hexagonal HfI₃ (P6₃/mcm) was studied in PBEsol + SOC, where its Tc assuming an effective Coulomb repulsion μ* of 0.10 equals 0.46 K and its Tc assuming an effective Coulomb repulsion μ* of 0.16 equals 0.00 K.